DFT results

When In0.375Al0.375Ga0.25P0.6875Sb0.3125/InAs0.875P0.125 on InP(001) is calculated with HSE06+SOC, the CBO (InAs0.875P0.125 − In0.375Al0.375Ga0.25P0.6875Sb0.3125) is -0.967 eV, the VBO (In0.375Al0.375Ga0.25P0.6875Sb0.3125 − InAs0.875P0.125) is -0.0489 eV, the calculated Eg(In0.375Al0.375Ga0.25P0.6875Sb0.3125) is 1.46 eV and the calculated Eg(InAs0.875P0.125) is 0.447 eV. We ran r2SCAN+rVV10 with HSE06 band edges on monolayer AlOCl stacked on monolayer WTe2 and found that its CBO (AlOCl − WTe2) is 2.14 eV.